First-principles data

At the r2SCAN+rVV10 level, a free-standing (11-20) film of 6 cation layers cut from α (corundum, R-3c) Ga2O3 (indexed on a 5.0 × 5.0 × 13.4 Å cell, with 4 H2O taken up on each face per 39 Å² cell) (remark: not checked against measurements) shows an energy relative to the bulk β (C2/m) phase and free H2O at 0 K of -103.3 meV per cation and an energy of the crystal that it was cut from relative to the bulk β (C2/m) phase of -1.3 meV per cation.